Computed values

GGA-PBEsol gives the (001) surface of ZrPtGe in Pnma (11.5 Å film) an E_surf of 2.33 J/m^2.
PET-OMAD-S (machine-learned potential) gives tetragonal Pb₂CdSnTe₄ in No. 99 a heat of formation of -0.31 eV atom⁻¹.
HSE06 predicts that the rhombohedral Pb₃SnS₄ (101̄0) surface in No. 166 (4.8 Å thick) has a nearest-neighbor distance averaged over all atoms of 2.631 Å, a slab thickness between the outermost nuclei of 3.364 Å and a shortest interatomic distance of 2.534 Å.
HSE06+D3(BJ) gives a nanosheet of monoclinic Ga₂SeS in No. 6 (layer count 1) a CBM depth below vacuum of 3.41 eV.